Computed values

| Formula | Space group | Theory | Result |
|---|---|---|---|
| Lu$_2$O$_5$Ti | C2/c | PBE | magnetic moment 0.0 μB per atom |
| Cl$_6$CuMnTl$_2$ | Pbam | r²SCAN+rVV10 | formation energy -1.3 eV per atom |
| AlBeInTe$_4$ | I$\bar{4}$ | r²SCAN+rVV10 | magnetic moment 0.0 μB per atom |
| ordered Rb$_{0.5}$K$_{1.5}$PtC$_2$ | P$\bar{3}$m1 | r²SCAN+rVV10 | magnetic moment 0.0 μB per atom |
| dicobalt phosphide (Co$_2$P) | Amm2 | r²SCAN+rVV10 | largest atomic moment 1.48 μB; size of the spin polarisation at Fermi level 0.0 % |
| F$_6$FeNa$_2$ | P$\bar{3}$1m | r²SCAN+U | density 3.17 g/cm³; energy above competing phases 31 meV/atom |
| Cl$_6$LuY | C2 | r²SCAN+rVV10 | volume 29 Å³ per atom |
| RbMnCl4 | P21/c | r²SCAN+U+rVV10 | formation energy -1.6 eV per atom |
| CuLi$_3$S$_2$ | P3m1 | r²SCAN | density 2.51 g/cm³; energy above competing phases 102 meV/atom; cohesive energy 3.50 eV/atom |
| TaCCl6F2 | P1 | r²SCAN+rVV10 | theoretical band gap 3.2 eV |
| CoMnSe$_2$ | R3m | HSE06+D3 | theoretical least direct gap 2.59 eV; density 4.92 g/cm³ |
| Cl$_2$HLuO | P$\bar{1}$ | r²SCAN+D4 | density 4.28 g/cm³ |
| Sr2InTaO6 | P21/c | r²SCAN | density 7.01 g/cm³; energy above competing phases -43 meV/atom; cohesive energy 6.08 eV/atom |
| ordered Hf$_{0.5}$Ti$_{0.5}$O$_2$ | P2/c | r²SCANh | volume 11 Å³ per atom |
| GaIr$_4$Mn$_2$Zn | R$\bar{3}$m | PBEsol with spin-orbit coupling in second variation | anisotropy constant K in PBEsol 18.46 MJ/m³; anisotropy energy per magnetic atom in PBEsol 6.329 meV; orbital moment of the most magnetic atom in PBEsol 0.099 μB |
| Ca$_3$La$_8$Ni$_8$ | R$\bar{3}$m | r²SCAN | volume 31 Å³ per atom |